Computed values

[LAK on r2SCAN geometries] amorphous InGaZnO4 (cooled at 270 K/ps), Zn atom (bonded to 4 O and 1 H; to 6 O without the defect; 1.80 Å from the defect) at interstitial H (charge -1; as H on metal; nearest metals Ga at 1.8 Å, Zn at 1.8 Å, Zn at 2.0 Å, Ga at 2.7 Å and In at 3.5 Å) (remark: such values missed their lab check; a learned potential made the glass; usually not the lowest form at this charge): quadrupole coupling C_Q of ⁶⁷Zn = 21.0 MHz